First-principles data

Calculations on a substitutional ruthenium atom in diamond-cubic Ge in Fd-3m with HSE06 (remark: an unsure finite-size correction; this method missed its lab check on levels) yield a 0–0 transition energy for hole capture starting from charge state -1 of 0.57 eV.

With HSE06, we obtain for Ti on B's site in Al7BN8 in Cm (an ordered alloy) (remark: this method missed its lab check on levels) a 0–0 transition energy for hole capture starting from charge state 0 of 3.08 eV, a lattice relaxation energy for hole capture by the 0 charge state of 0.90 eV, an avg. phonon energy (h⁺ capture at q = 0) of 83 meV, a lower bound on the HR factor for hole capture at charge 0 of 10.8, a classical barrier for nonradiative hole capture in charge state 0 of 1.32 eV and a PL band maximum ħω_max for radiative capture of a VBM hole in charge state 0 of 2.18 eV.

With HSE06, we obtain for interstitial C in 2H-MoTe2 in P63/mmc (remark: a lower state may be missing; a charge may not be stable; this method missed its lab check on levels) a no-phonon line energy for electron trapping by the defect in charge state +1 of 0.99 eV, a lattice reorganization energy λ (e⁻ capture, initial q = +1) of 0.33 eV, an average phonon energy ⟨ħω⟩ for electron trapping at a defect of charge +1 of 35 meV, a lower bound on the electron–phonon coupling strength (Huang–Rhys S) for electron capture at defect charge +1 of 9.3, a classical electron capture barrier ΔE_b (initial charge +1) of 0.33 eV and an emission maximum assuming radiative electron capture by a center of charge +1 of 0.66 eV.

Calculations on interstitial Co in monoclinic ZrO2 in P21/c with r2SCAN with HSE06 band edges (remark: a lower state may be missing) yield a 0–0 transition energy for hole capture starting from charge state +1 of 3.06 eV, a lattice relaxation energy for hole capture by the +1 charge state of 1.09 eV, an avg. phonon energy (h⁺ capture at q = +1) of 63 meV, a lower bound on the HR factor for hole capture at charge +1 of 17.5, a classical barrier for nonradiative hole capture in charge state +1 of 0.89 eV and an emission linewidth at 300 K for hole capture by the +1 charge state of 0.67 eV.

With r2SCAN with HSE06 band edges, we obtain for interstitial Au in rutile SnO2 in P42/mnm (remark: a lower state may be missing; an unsure finite-size correction) a no-phonon line energy for electron trapping by the defect in charge state +3 of 1.58 eV, a lattice reorganization energy λ (e⁻ capture, initial q = +3) of 1.14 eV, an average phonon energy ⟨ħω⟩ for electron trapping at a defect of charge +3 of 47 meV, a lower bound on the electron–phonon coupling strength (Huang–Rhys S) for electron capture at defect charge +3 of 24.1 and a classical electron capture barrier ΔE_b (initial charge +3) of 0.04 eV.

Calculations on the chromium interstitial in ZrHfO4 in Cmmm with HSE06 (remark: a lower state may be missing; this method missed its lab check on levels) yield a 0–0 transition energy for hole capture starting from charge state +2 of 3.60 eV, a lattice relaxation energy for hole capture by the +2 charge state of 1.15 eV, an avg. phonon energy (h⁺ capture at q = +2) of 63 meV, a lower bound on the HR factor for hole capture at charge +2 of 18.4, a classical barrier for nonradiative hole capture in charge state +2 of 1.29 eV and a PL band maximum ħω_max for radiative capture of a VBM hole in charge state +2 of 2.44 eV.

Calculations on carbon at the gallium position in cubic GaSb with HSE06 (remark: an unsure finite-size correction; a lower state may be missing; this method missed its lab check on levels) yield a 0–0 transition energy for hole capture starting from charge state 0 of 0.48 eV, a lattice relaxation energy for hole capture by the 0 charge state of 0.11 eV, an avg. phonon energy (h⁺ capture at q = 0) of 22 meV, a lower bound on the HR factor for hole capture at charge 0 of 5.0, a classical barrier for nonradiative hole capture in charge state 0 of 0.33 eV and a PL band maximum ħω_max for radiative capture of a VBM hole in charge state 0 of 0.37 eV.

With r2SCAN with HSE06 band edges + a polaron self-interaction correction, we obtain for gallium at the silicon position in HfSiO4 in I41/amd (remark: a charge may not be stable; this method missed its lab check on levels) a no-phonon line energy for electron trapping by the defect in charge state 0 of 6.05 eV, a lattice reorganization energy λ (e⁻ capture, initial q = 0) of 1.23 eV, an average phonon energy ⟨ħω⟩ for electron trapping at a defect of charge 0 of 54 meV, a lower bound on the electron–phonon coupling strength (Huang–Rhys S) for electron capture at defect charge 0 of 22.8, a classical electron capture barrier ΔE_b (initial charge 0) of 4.70 eV and an emission FWHM at 300 K for electron capture in charge state 0 of 0.69 eV.

Calculations on Be on W's site in 2H-WSe2 in P63/mmc with HSE06 (remark: a lower state may be missing) yield a 0–0 transition energy for hole capture starting from charge state -2 of 1.01 eV.

With DD-RSH-CAM, we obtain for Nb on Ti's site in tetragonal BaTiO3 in P4mm (remark: the perfect host is probably unstable at 0 K; this method missed its lab check on levels) a 0–0 transition energy for hole capture starting from charge state 0 of 3.63 eV, a lattice relaxation energy for hole capture by the 0 charge state of 1.08 eV, an avg. phonon energy (h⁺ capture at q = 0) of 87 meV, a lower bound on the HR factor for hole capture at charge 0 of 12.5, a classical barrier for nonradiative hole capture in charge state 0 of 1.50 eV and a PL band maximum ħω_max for radiative capture of a VBM hole in charge state 0 of 2.55 eV.

Calculations on Ta on Ga's site in CuAu-ordered GaAlAs2 in P-4m2 (an ordered alloy) with r2SCAN with HSE06 band edges yield a no-phonon line energy for electron trapping by the defect in charge state +1 of 1.00 eV, a lattice reorganization energy λ (e⁻ capture, initial q = +1) of 0.12 eV, an average phonon energy ⟨ħω⟩ for electron trapping at a defect of charge +1 of 34 meV, a lower bound on the electron–phonon coupling strength (Huang–Rhys S) for electron capture at defect charge +1 of 3.5, a classical electron capture barrier ΔE_b (initial charge +1) of 1.61 eV and an emission FWHM at 300 K for electron capture in charge state +1 of 0.20 eV.

With HSE06, we obtain for hydrogen at the germanium position in GeSi3 in P-4m2 (alloy with ordered site occupancies) (remark: may be too deep; this method missed its lab check on levels) a 0–0 transition energy for hole capture starting from charge state -1 of 0.63 eV, a lattice relaxation energy for hole capture by the -1 charge state of 0.26 eV, an avg. phonon energy (h⁺ capture at q = -1) of 27 meV, a lower bound on the HR factor for hole capture at charge -1 of 9.9, a classical barrier for nonradiative hole capture in charge state -1 of 0.13 eV and a PL band maximum ħω_max for radiative capture of a VBM hole in charge state -1 of 0.37 eV.

Calculations on molybdenum at the cadmium position in wurtzite CdSe with r2SCAN+rVV10 with HSE06 band edges yield a 0–0 transition energy for hole capture starting from charge state +1 of 0.97 eV, a lattice relaxation energy for hole capture by the +1 charge state of 0.38 eV, an avg. phonon energy (h⁺ capture at q = +1) of 21 meV, a lower bound on the HR factor for hole capture at charge +1 of 18.3, a classical barrier for nonradiative hole capture in charge state +1 of 0.22 eV and an emission linewidth at 300 K for hole capture by the +1 charge state of 0.34 eV.

With DD-RSH-CAM, we obtain for B on N's site in Ta3N5 in Cmcm (on the 4c site with 4 Ta neighbours at a mean 2.14 Å) (remark: an unsure finite-size correction) a 0–0 transition energy for hole capture starting from charge state +5 of 1.35 eV, a lattice relaxation energy for hole capture by the +5 charge state of 0.71 eV, an avg. phonon energy (h⁺ capture at q = +5) of 54 meV, a lower bound on the HR factor for hole capture at charge +5 of 13.2, a classical barrier for nonradiative hole capture in charge state +5 of 0.14 eV and a PL band maximum ħω_max for radiative capture of a VBM hole in charge state +5 of 0.64 eV.

With HSE06, we obtain for the titanium interstitial in zinc-blende CdS (remark: a lower state may be missing; this method missed its lab check on levels) a 0–0 transition energy for hole capture starting from charge state +2 of 1.14 eV, a lattice relaxation energy for hole capture by the +2 charge state of 0.66 eV, an avg. phonon energy (h⁺ capture at q = +2) of 35 meV, a lower bound on the HR factor for hole capture at charge +2 of 18.9, a classical barrier for nonradiative hole capture in charge state +2 of 0.09 eV and a PL band maximum ħω_max for radiative capture of a VBM hole in charge state +2 of 0.49 eV.

With HSE06, we obtain for chromium at the copper position in cuprite (Cu2O) (remark: this method missed its lab check on levels) a no-phonon line energy for electron trapping by the defect in charge state +1 of 1.23 eV, a lattice reorganization energy λ (e⁻ capture, initial q = +1) of 0.10 eV, an emission maximum assuming radiative electron capture by a center of charge +1 of 1.13 eV and an emission FWHM at 300 K for electron capture in charge state +1 of 0.17 eV.

Calculations on interstitial Ni in hexagonal La2O3 in P-3m1 with r2SCAN with HSE06 band edges (remark: a lower state may be missing) yield a no-phonon line energy for electron trapping by the defect in charge state +2 of 2.77 eV, a lattice reorganization energy λ (e⁻ capture, initial q = +2) of 1.33 eV, an average phonon energy ⟨ħω⟩ for electron trapping at a defect of charge +2 of 44 meV, a classical electron capture barrier ΔE_b (initial charge +2) of 0.39 eV and an emission FWHM at 300 K for electron capture in charge state +2 of 0.68 eV.

Calculations on the arsenic interstitial in 3C-SiC with HSE06 (remark: a lower state may be missing; the guest may have taken a host atom's site; this method missed its lab check on levels) yield a 0–0 transition energy for hole capture starting from charge state +1 of 1.17 eV, a lattice relaxation energy for hole capture by the +1 charge state of 0.41 eV, an avg. phonon energy (h⁺ capture at q = +1) of 125 meV, a lower bound on the HR factor for hole capture at charge +1 of 3.3, a classical barrier for nonradiative hole capture in charge state +1 of 0.36 eV and a PL band maximum ħω_max for radiative capture of a VBM hole in charge state +1 of 0.76 eV.

With HSE06, we obtain for the chromium interstitial in Al7InN8 in Cm (alloy with ordered site occupancies) (remark: a lower state may be missing; this method missed its lab check on levels) a no-phonon line energy for electron trapping by the defect in charge state +3 of 2.70 eV, a lattice reorganization energy λ (e⁻ capture, initial q = +3) of 1.04 eV, an average phonon energy ⟨ħω⟩ for electron trapping at a defect of charge +3 of 71 meV, a lower bound on the electron–phonon coupling strength (Huang–Rhys S) for electron capture at defect charge +3 of 14.5, a classical electron capture barrier ΔE_b (initial charge +3) of 0.67 eV and an emission maximum assuming radiative electron capture by a center of charge +3 of 1.66 eV.

With r2SCAN with HSE06 band edges + a polaron self-interaction correction, we obtain for sodium at the germanium position in rutile GeO2 (remark: an unsure finite-size correction) a no-phonon line energy for electron trapping by the defect in charge state -2 of 1.79 eV, a lattice reorganization energy λ (e⁻ capture, initial q = -2) of 1.15 eV, an average phonon energy ⟨ħω⟩ for electron trapping at a defect of charge -2 of 63 meV, a lower bound on the electron–phonon coupling strength (Huang–Rhys S) for electron capture at defect charge -2 of 18.3 and a classical electron capture barrier ΔE_b (initial charge -2) of 0.09 eV.

Calculations on carbon at the oxygen position in B-Ta2O5 (8f position, CN = 2 (Ta), average neighbour distance 1.92 Å) with r2SCAN with HSE06 band edges yield a 0–0 transition energy for hole capture starting from charge state +2 of 2.68 eV, a lattice relaxation energy for hole capture by the +2 charge state of 1.00 eV, an avg. phonon energy (h⁺ capture at q = +2) of 96 meV, a classical barrier for nonradiative hole capture in charge state +2 of 0.70 eV and an emission linewidth at 300 K for hole capture by the +2 charge state of 0.75 eV.

Calculations on hafnium at the yttrium position in YAG (Al5Y3O12) in Ia-3d with DD-RSH-CAM (remark: a lower state may be missing; this method missed its lab check on levels) yield a 0–0 transition energy for hole capture starting from charge state 0 of 6.68 eV, a lattice relaxation energy for hole capture by the 0 charge state of 1.09 eV, an avg. phonon energy (h⁺ capture at q = 0) of 75 meV, a lower bound on the HR factor for hole capture at charge 0 of 14.6, a classical barrier for nonradiative hole capture in charge state 0 of 7.18 eV and a PL band maximum ħω_max for radiative capture of a VBM hole in charge state 0 of 5.59 eV.

Calculations on fluorine at the selenium position in Ge4Se3S in P-1 (ordered alloy, Wyckoff position 2i, coordinated by 3 Ge at an average distance of 2.57 Å) with r2SCAN+rVV10 with HSE06 band edges (remark: this method missed its lab check on levels) yield a no-phonon line energy for electron trapping by the defect in charge state 0 of 0.79 eV, a lattice reorganization energy λ (e⁻ capture, initial q = 0) of 0.21 eV, an average phonon energy ⟨ħω⟩ for electron trapping at a defect of charge 0 of 22 meV, a lower bound on the electron–phonon coupling strength (Huang–Rhys S) for electron capture at defect charge 0 of 9.8, a classical electron capture barrier ΔE_b (initial charge 0) of 0.39 eV and an emission FWHM at 300 K for electron capture in charge state 0 of 0.25 eV.

Calculations on phosphorus at the oxygen position in wurtzite ZnO with r2SCAN with HSE06 band edges (remark: this method missed its lab check on levels) yield a 0–0 transition energy for hole capture starting from charge state -1 of 1.85 eV, a lattice relaxation energy for hole capture by the -1 charge state of 0.49 eV, an avg. phonon energy (h⁺ capture at q = -1) of 50 meV, a lower bound on the HR factor for hole capture at charge -1 of 9.9, a classical barrier for nonradiative hole capture in charge state -1 of 0.94 eV and an emission linewidth at 300 K for hole capture by the -1 charge state of 0.43 eV.

With DD-RSH-CAM, we obtain for molybdenum at the boron position in hexagonal BN a 0–0 transition energy for hole capture starting from charge state 0 of 3.53 eV, a lattice relaxation energy for hole capture by the 0 charge state of 0.97 eV, an avg. phonon energy (h⁺ capture at q = 0) of 86 meV, a classical barrier for nonradiative hole capture in charge state 0 of 1.70 eV, a PL band maximum ħω_max for radiative capture of a VBM hole in charge state 0 of 2.56 eV and an emission linewidth at 300 K for hole capture by the 0 charge state of 0.70 eV.

Calculations on rhodium at the gallium position in zinc-blende GaAs in F-43m with HSE06 yield a 0–0 transition energy for hole capture starting from charge state -1 of 0.85 eV.

With r2SCAN with HSE06 band edges, we obtain for iron at the gallium position in zinc-blende GaP in F-43m (remark: this method missed its lab check on levels) a no-phonon line energy for electron trapping by the defect in charge state 0 of 1.31 eV, a lattice reorganization energy λ (e⁻ capture, initial q = 0) of 0.16 eV, an average phonon energy ⟨ħω⟩ for electron trapping at a defect of charge 0 of 29 meV, a lower bound on the electron–phonon coupling strength (Huang–Rhys S) for electron capture at defect charge 0 of 5.5, a classical electron capture barrier ΔE_b (initial charge 0) of 2.05 eV and an emission FWHM at 300 K for electron capture in charge state 0 of 0.23 eV.

Calculations on the nitrogen interstitial in zinc-blende ZnSe in F-43m with DD-RSH-CAM (remark: a lower state may be missing; this method missed its lab check on levels) yield a no-phonon line energy for electron trapping by the defect in charge state +1 of 2.11 eV, a lattice reorganization energy λ (e⁻ capture, initial q = +1) of 0.63 eV, an average phonon energy ⟨ħω⟩ for electron trapping at a defect of charge +1 of 58 meV, a classical electron capture barrier ΔE_b (initial charge +1) of 0.88 eV, an emission maximum assuming radiative electron capture by a center of charge +1 of 1.48 eV and an emission FWHM at 300 K for electron capture in charge state +1 of 0.50 eV.

With r2SCAN with HSE06 band edges + a polaron self-interaction correction, we obtain for F on O's site in ferroelectric LiTaO3 in R3c (remark: this method missed its lab check on levels) a 0–0 transition energy for hole capture starting from charge state 0 of 4.92 eV, a lattice relaxation energy for hole capture by the 0 charge state of 0.77 eV, an avg. phonon energy (h⁺ capture at q = 0) of 90 meV, a lower bound on the HR factor for hole capture at charge 0 of 8.5, a classical barrier for nonradiative hole capture in charge state 0 of 5.58 eV and an emission linewidth at 300 K for hole capture by the 0 charge state of 0.64 eV.

With DD-RSH-CAM, we obtain for tantalum at the silicon position in beta-Si3N4 (remark: this method missed its lab check on levels) a 0–0 transition energy for hole capture starting from charge state 0 of 3.66 eV, a lattice relaxation energy for hole capture by the 0 charge state of 0.76 eV, an avg. phonon energy (h⁺ capture at q = 0) of 107 meV, a lower bound on the HR factor for hole capture at charge 0 of 7.1, a classical barrier for nonradiative hole capture in charge state 0 of 2.77 eV and a PL band maximum ħω_max for radiative capture of a VBM hole in charge state 0 of 2.90 eV.

With r2SCAN+rVV10 with HSE06 band edges, we obtain for hydrogen at the tellurium position in cubic ZnTe (remark: this method missed its lab check on levels) a 0–0 transition energy for hole capture starting from charge state -2 of 1.74 eV, a lattice relaxation energy for hole capture by the -2 charge state of 0.35 eV, an avg. phonon energy (h⁺ capture at q = -2) of 28 meV, a classical barrier for nonradiative hole capture in charge state -2 of 1.39 eV and an emission linewidth at 300 K for hole capture by the -2 charge state of 0.33 eV.

With HSE06, we obtain for Sn on Se's site in 2H-MoSe2 in P63/mmc a no-phonon line energy for electron trapping by the defect in charge state 0 of 0.80 eV, a lattice reorganization energy λ (e⁻ capture, initial q = 0) of 0.13 eV, an average phonon energy ⟨ħω⟩ for electron trapping at a defect of charge 0 of 22 meV, a lower bound on the electron–phonon coupling strength (Huang–Rhys S) for electron capture at defect charge 0 of 5.7, a classical electron capture barrier ΔE_b (initial charge 0) of 0.89 eV and an emission maximum assuming radiative electron capture by a center of charge 0 of 0.67 eV.